{"formula": "trigonal Zn5CdSe6", "sg": "P31m", "xc": "LDA (VWN)", "remark": "doubtful: it includes the strain energy of another functional's geometry", "energy of mixing from CdSe and ZnSe in the P63mc structure [meV/atom]": 4.332}